DFT results

Formula & Case & Theory & Remark & Result \\
\hline
α-cristobalite SiO₂(101) surface with a single-silanol density of 4.9 nm⁻² & reaction O-H* + Ru(PhEt)(Et-chd) → O-Ru(Et-chd)(PhEt·H)* (Ru(PhEt)(Et-chd) = (1-ethyl-1,4-cyclohexadiene)(ethylbenzene)ruthenium), slab cell with a surface area of 1.63 nm² & r²SCAN+rVV10 & this method missed its lab check on barriers; a lower path may exist & activation barrier from the adsorbed state 1.81 eV; transition-state energy relative to the separated reactants 0.80 eV \\
a-HfO₂ with an OH site density of 6.7 sites/nm² & reaction Mo(NMe2)4 → Mo(NMe2)3* + NMe2* (Mo(NMe2)4 = tetrakis(dimethylamido)molybdenum), slab cell with a surface area of 1.19 nm² & r²SCAN+rVV10 & this method missed its lab check on barriers; a lower path may exist; a spin crossing wasn't calculated; a structure isn't fully relaxed; crowded by its periodic images; one patch of a glass that a learned potential made; other bonds change too; the path was followed in a higher electronic state & activation barrier from the adsorbed state 1.42 eV; transition-state energy relative to the separated reactants -0.09 eV \\
amorphous Si3N4 with 4.3 NH2 and 4.3 NH per nm², carrying the product of N-H* + Ru(dmpd)2 → N-Ru(dmpd)* + Hdmpd & reaction Ru(dmpd)* + H2 → RuH* + Hdmpd, 1.16 nm² cell & HSE06-D3(BJ)//r²SCAN+rVV10 & not checked against measurements; a spin crossing wasn't calculated; its edge-sharing tetrahedra may be unusually reactive; one patch of a glass that a learned potential made; the precursor's own reaction is doubtful; the saddle covers only part of the step; the slab has a lower form & activation barrier from the adsorbed state 0.84 eV; transition-state energy relative to the separated reactants 0.63 eV \\
clean TiN(100) surface & reaction Mo(MeCp)(CO)2(NO) → O* + C8H7MoNO2* (Mo(MeCp)(CO)2(NO) = dicarbonyl(methylcyclopentadienyl)(nitrosyl)molybdenum) at a full inhibitor layer of aniline (bound by aniline → C6H6N* + ½ H2; 4.5 per nm²), slab cell with a surface area of 1.78 nm² & r²SCAN+rVV10 & not checked against measurements; from a constrained structure, not a true saddle; its electronic state is in doubt & activation barrier from the adsorbed state 3.47 eV \\
bare Ru(0001) & reaction Rh(acac)3 → C15H20O6Rh* + H* (by C-H scission; Rh(acac)3 = tris(acetylacetonato)rhodium), 1.57 nm² cell & optB88-vdW//r²SCAN+rVV10 & r2SCAN+rVV10 missed its lab check on barriers; crowded by its periodic images; the adsorbed molecule has a nearly broken bond & activation barrier from the adsorbed state 0.89 eV \\